Within r2SCAN, orthorhombic Ga4NP2As (Pmm2) (remark: without LO-TO splitting) is found to have a highest Γ-point phonon frequency of 468 cm⁻¹.
cubic RbKNaAs (F-43m) was studied in LDA, where its theoretical minimum direct energy gap equals 0.738 eV.
In2P2S2TeSe5 (P1) was studied in r2SCAN, where its ε_s equals 10.
rhombohedral In7N2P4As (R3m) was studied in MACE-MPA-0 (machine-learned potential), where its cell volume per atom equals 24 Å^3/atom.